Q: What does a collision-limit estimate on PBE0-D3(BJ) give for the gas-phase reaction Nb(tBu)F4 → NbF4 + tBu (remark: not checked against measurements)?
A: The upper bound on log10(k∞/s⁻¹) at 200 °C is -1.0, the upper bound on log10(k∞/s⁻¹) at 300 °C is 2.5 and the upper bound on log10(k∞/s⁻¹) at 400 °C is 5.0.

Task: estimate the a collision-limit estimate on ωB97M-V//PBE0-D3(BJ) result for the gas-phase reaction TiCl2(OiPr)2 → TiCl(OiPr)2 + Cl (remark: not checked against measurements).
Answer: upper bound on log10(k∞/s⁻¹) at 200 °C -25.8, upper bound on log10(k∞/s⁻¹) at 300 °C -18.2 and upper bound on log10(k∞/s⁻¹) at 400 °C -12.9

Q: What does a collision-limit estimate on ωB97M-V//PBE0-D3(BJ) give for the gas-phase reaction Fe(C6H6)(chd) → Fe(C6H6) + chd (chd: 1,3-cyclohexadiene) (remark: not checked against measurements; the functionals disagree widely; spin-contaminated)?
A: The upper bound on log10(k∞/s⁻¹) at 200 °C is -2.8, the upper bound on log10(k∞/s⁻¹) at 300 °C is 1.2 and the upper bound on log10(k∞/s⁻¹) at 400 °C is 4.0.

Q: What does a collision-limit estimate on ωB97M(2)//PBE0-D3(BJ) give for the gas-phase reaction Si(GeH3)Cl3 → SiCl3 + GeH3 (remark: not checked against measurements)?
A: The upper bound on log10(k∞/s⁻¹) at 200 °C is -16.1, the upper bound on log10(k∞/s⁻¹) at 300 °C is -10.1 and the upper bound on log10(k∞/s⁻¹) at 400 °C is -5.8.

Q: What does a collision-limit estimate on r2SCAN-D4//PBE0-D3(BJ) give for the gas-phase reaction SiMe3(iBu) → SiMe3 + iBu (remark: not checked against measurements)?
A: The upper bound on log10(k∞/s⁻¹) at 200 °C is -17.1, the upper bound on log10(k∞/s⁻¹) at 300 °C is -10.6 and the upper bound on log10(k∞/s⁻¹) at 400 °C is -6.0.

Task: estimate the a collision-limit estimate on PBE0-D3(BJ) result for the gas-phase reaction TeCl(NEtMe) → TeCl + NEtMe (remark: not checked against measurements; spin-orbit coupling is treated only roughly).
Answer: upper bound on log10(k∞/s⁻¹) at 200 °C -1.9, upper bound on log10(k∞/s⁻¹) at 300 °C 1.7 and upper bound on log10(k∞/s⁻¹) at 400 °C 4.2

Q: What does a collision-limit estimate on PBE0-D3(BJ) give for the gas-phase reaction SnMe3(NHMe) → SnMe3 + NHMe (remark: not checked against measurements)?
A: The upper bound on log10(k∞/s⁻¹) at 200 °C is -11.9, the upper bound on log10(k∞/s⁻¹) at 300 °C is -6.6 and the upper bound on log10(k∞/s⁻¹) at 400 °C is -2.9.

Q: What does a collision-limit estimate on CCSD(T)//PBE0-D3(BJ) give for the gas-phase reaction SbCl2(SMe) → SbCl2 + SMe (remark: not checked against measurements)?
A: The upper bound on log10(k∞/s⁻¹) at 200 °C is -8.3, the upper bound on log10(k∞/s⁻¹) at 300 °C is -3.7 and the upper bound on log10(k∞/s⁻¹) at 400 °C is -0.4.